First-principles data

At the PBEsol on HSE06 geometries level, a ruthenium-on-hafnium substitution in baddeleyite-type hafnia (charge -3, spin 1/2, about C1 symmetry, nucleus: Ru with 4 O at 2.02 to 2.13 Å and 1 Hf at 2.67 Å, part of the defect and with the most spin) (remark: not checked against measurements; this charge is never the stable one) shows a ¹⁰¹Ru quadrupole coupling constant C_Q of -156 MHz.
At the r²SCAN+rVV10 with HSE06 band edges level, the fluorine interstitial in CdI2-type hafnium disulfide (chemical potentials referenced to the elemental phases) (remark: a lower state may be missing; not checked against measurements) shows a midgap formation energy of -2.15 eV and a most stable charge state with the Fermi level at midgap of -1 e.